DFT results

Compound, Symmetry, System, Theory, Remark, Result, lab value
Y2AgZn4Al3, P-4m2, "neutral Al vacancy (4-fold site), 30-atom cell", HSE06 hybrid DFT, -, density of states N(E) averaged over approximately EF ± 0.4 eV 0.367 states/eV per atom, -
tetragonal ScHfP2, I4_1/amd, -, r2SCAN+SOC, -, volume 18.2 A^3/atom, -
Cu8Sn, I4/mmm, "(100) surface, 7.8 Å film", DFT (PBEsol), -, surface energy 1.61 J/m2, -
MoRh2Zn, P4/mmm, "(110) surface, 7.9 Å film", HSE06 hybrid DFT, -, density of states N(E) averaged over approximately EF ± 0.2 eV 0.404 states/eV per atom, -
tetragonal Pd9Al2Bi, P4/mmm, "neutral Pd monovacancy (site 1 of 4), 48-atom cell, chemical potentials of the pure elements", r2SCAN+D3(BJ)-ATM+SOC, doubtful: it includes the strain energy of another functional's geometry, defect formation enthalpy ΔHf 0.75 eV, -
monoclinic Pt7Cu5, C2/m, "(010)-oriented surface, film thickness 4.0 Å", MEAM (force field), -, surface energy 2.10 J/m2, -
TiRh3, Pm-3m, "Cr substituting for Ti, 1 in 8", DFT (PBEsol), -, substitutional energy 1.99 eV, -
rhombohedral IrPd2Sn4, R-3m, "(11-20)-oriented surface, film thickness 10.5 Å", r2SCAN+SOC, doubtful: it includes the strain energy of another functional's geometry, surface energy 1.04 J/m2, -
monoclinic Ga2PAs, P2_1/m, -, r2SCAN meta-GGA, -, me* 0.21 m_0, -
Ta4V3C7, R-3m, -, PBEsol+DMFT, -, maximum dynamically screened moment of a d shell in the paramagnetic state 0.185 Bohr magnetons; max. instantaneous d moment 1.761 Bohr magnetons, -
orthorhombic NaLiCuAs, Ama2, -, r2SCAN meta-GGA, -, volume 18.6 A^3/atom, -
trigonal KCdSbCl6, P312, "neutral interstitial Sb, supercell size: 27 atoms", optB88-vdW, -, total spin moment per cell 1 Bohr magnetons; maximum local spin moment 0.288 Bohr magnetons, -
rhombohedral YIn3Ir4O14, R-3m, -, r2SCAN meta-GGA, doubtful, heat of formation -1.56 eV per atom, -
chalcopyrite AgAlTe2, -, -, r2SCAN+D4, -, theoretical bandgap 1.70 eV, band gap = 2.27 eV
orthorhombic In2AlNP2, Imm2, "(010)-oriented surface, film thickness 9.8 Å", HSE06 hybrid DFT, -, ionization energy 4.92 eV, -
triclinic AgZn3GaS5, P1, -, HSE06 hybrid DFT, -, theoretical largest energy gap near the Fermi level 2.797 eV; theoretical gap between the highest occupied and lowest unoccupied levels 2.797 eV, -
cubic BaZrO3, Pm-3m, "La substituting for Zr, 1 out of 8", optB88-vdW, doubtful: it includes the strain energy of another functional's geometry, substitutional energy 4.40 eV, -
chalcopyrite AgInSe2, I-42d, "(110)-oriented surface, film thickness 8.6 Å", DFT (PBEsol), -, ionization energy 5.62 eV, -
Cd2GeAs4, Pnma, "Li substituting for As (4-fold site), 1 in 16", HSE06 hybrid DFT, doubtful: it includes the strain energy of another functional's geometry, substitutional energy 0.71 eV, -
K2NaInBr4, P2/m, "neutral Na vacancy, 32-atom cell, from the pure elements", SevenNet-l3i5 (machine-learned potential), -, defect formation enthalpy ΔHf 1.85 eV, -
TiCo2P2, P-3m1, "(11-20) surface, 3.6 Å film", DFT-LDA, doubtful: the result may owe much to the strain of another method's geometry, net magnetization 0.44 μB/atom, -
ScSnO2, R-3m, "neutral Sc vacancy, 28-atom cell, from the pure elements", PET-OMAD-S (machine-learned potential), -, defect formation enthalpy ΔHf 8.30 eV, -
TiTaNb6, Amm2, "neutral H interstitial, 32-atom cell, from the pure elements", PET-OMAD-S (machine-learned potential), -, defect formation enthalpy ΔHf -0.50 eV, -
tetragonal Ta4NiAl, P4/mcc, -, HSE06 hybrid DFT, -, density of states N(E) averaged over approximately EF ± 0.4 eV 0.501 states/eV per atom, -